First-principles data

Within DFT-HSE06, Si-site Ba in α-quartz SiO$_{2}$ (remark: the host's gap may be too narrow) is found to have a (+1/-1) thermodynamic transition level above the valence band edge of 2.75 eV and a (+1/-1) thermodynamic transition level below the conduction band edge of 5.07 eV.

Within LAK ΔSCF on r²SCAN geometries, an O atom (neighbours Ga at 1.83 Å (which has 4 O), Zn at 1.98 Å (4 O), In at 2.16 Å (5 O), In at 2.57 Å (5 O); 3.87 Å from the defect) at an O vacancy (charge +2; the missing O was bonded to 3 In and 1 Zn; nearest metals Zn at 1.9 Å, In at 2.3 Å, In at 2.4 Å, In at 2.6 Å and In at 3.4 Å) in amorphous phase of In-Ga-Zn-O with 3:1:2 cation stoichiometry (remark: not checked against measurements; a learned potential made the glass; includes a lasting rearrangement of the glass; without the cell's charged background, about 0.2 eV higher per unit of positive charge) is found to have an oxygen 1s core-level binding energy minus its mean value in the film without defects of 0.46 eV.

Within r²SCAN with HSE06 band edges, the Ta interstitial in zinc-blende GaAs in F-43m (in the growth that favours it most, with chemical potentials relative to the elements of -0.51 eV for Ta) (remark: a lower state may be missing; an unsure finite-size correction; not checked against measurements) is found to have an E$_{form}$ at the VBM (q = +4) of 3.48 eV and an E$_{form}$ at the VBM (q = +3) of 3.23 eV.

The reaction [C6H5S]* + MoCl5 → Cl* + [C6H5S]MoCl4 at a full inhibitor layer of benzenethiol (bound by PhSH + OH* → C6H5S* + H2O; 2.7 per nm²) on OH-terminated amorphous Al$_{2}$O$_{3}$ (7.2 OH nm⁻²) (1.11 nm² cell) was studied in HSE06-D3(BJ)//r²SCAN+rVV10 (remark: not checked against measurements; one patch of a glass that a learned potential made; the slab has a lower form), where its reaction energy including product desorption, relative to the separated reactants equals -0.60 eV.